Compound; System; Method; Remark; Result
zero-bias junction of FE Hf₀.₅Zr₀.₅O₂(001) (Pca2_1) with Ti-terminated TiN(111) on both sides; 8 cation planes thick, ordered alloy, rock-salt TiN strained to fit the film, abrupt single-domain model, polarization counted from cubic fluorite, with Nb in place of the metal of the electrode's first plane at its top interface; LDA on r²SCAN+rVV10 geometries; not checked against measurements; "ΔΦBn (mean of top and bottom interfaces, up minus down polarization) 0.61 eV; energy of the up-polarized state relative to the down-polarized state -0.23 J m-2"
short-circuited Ru(0001)/Pca2_1-Hf₀.₅Zr₀.₅O₂(111)/Ru(0001) heterostructure; 6 cation planes thick, ordered alloy, hcp Ru strained to fit the film, abrupt single-domain model, polarization counted from cubic fluorite, with V in place of all the outermost cations and 1/2 O added for each outermost cation at its top interface; LDA on r²SCAN+rVV10 geometries; "not checked against measurements; sensitive to spin"; ΔΦBn (mean of top and bottom interfaces, up minus down polarization) 0.20 eV